{"formula": "ClSbSe", "sg": "P63mc", "xc": "HSE06+D3", "theoretical band gap [eV]": 1.58}
{"formula": "HfTiPd6", "sg": "P4/mmm", "xc": "MGGAC", "theoretical band gap [eV]": 0.00}
{"formula": "Ca8Co", "sg": "Fm-3m", "case": "+1.5% [110] uniaxial strain", "xc": "PBEsol", "theoretical band gap [eV]": 0.00}
{"formula": "LaPb2", "sg": "Cmmm", "xc": "r2SCAN", "theoretical band gap [eV]": 0.00}
{"formula": "C2CrHf4N3", "sg": "I4mm", "xc": "HISS", "remark": "not the ground state", "theoretical band gap [eV]": 0.00}
{"formula": "CSe2", "sg": "P42/mnm", "case": "at 2 gigapascals", "xc": "HLE17", "theoretical band gap [eV]": 2.16}
{"formula": "ordered CdS0.25Se0.75", "sg": "Pmm2", "xc": "TASK", "theoretical band gap [eV]": 2.07}
{"formula": "AlGaIn2P4", "sg": "R3m", "case": "under biaxial strain of +0.8% in the (0001) plane", "xc": "LDA", "theoretical band gap [eV]": 0.74, "measured": "unstrained Al0.25Ga0.25In0.5P (alloy, F-43m): band gap 2.25 eV (disordered alloy, at direct-indirect crossover composition)"}
{"formula": "Br5ClCsInPb", "sg": "P1", "xc": "HSE06", "theoretical band gap [eV]": 3.67}
{"formula": "Al3GeMnSiY3", "sg": "P-6", "case": "ferromagnetic configuration", "xc": "LDA", "theoretical band gap [eV]": 0.00}
{"formula": "BeHg3TeSe3", "sg": "Cm", "xc": "HSE06", "theoretical band gap [eV]": 0.54}
{"formula": "SiF4", "sg": "C2/c", "xc": "evGW0@PBEsol", "theoretical band gap [eV]": 13.57}
{"formula": "Cu14MnSn", "sg": "P4/mmm", "case": "lattice fixed to that of MnNi14Sn", "xc": "PBEsol", "theoretical band gap [eV]": 0.00}
{"formula": "Al3Cu2Rh", "sg": "P-3m1", "xc": "HSE06", "theoretical band gap [eV]": 0.00}
{"formula": "Bi8CoRh2Zn", "sg": "I4/mmm", "xc": "HSE06", "theoretical band gap [eV]": 0.00}
{"formula": "Se4Sn3Te2", "sg": "P-6m2", "xc": "HSEsol", "theoretical band gap [eV]": 0.00}